Simulation summary

With r2SCAN on HSE06 geometries, we obtain for Sc replacing Hf in o-HfO2 (No. 29) (charge 0, spin 1/2, about C1 symmetry, nucleus: Hf with 7 O at 2.03 to 2.25 Å, 2.25 Å from the atom with the most spin) (remark: a lower, rearranged state exists; the electron may be partly the host's own) a net spin on the atom (in its Voronoi cell) of -0.011 electrons.
With r2SCAN on HSE06 geometries, we obtain for S on C's site next to interstitial O in 4H-SiC (P63mc) (4H polytype, charge +1, spin 1/2, on the quasi-cubic site of C, about C1 symmetry, nucleus: C with 3 Si at 1.80 to 1.90 Å, with the most spin) (remark: this charge is never the stable one) a net spin on the atom (in its Voronoi cell) of 0.612 electrons.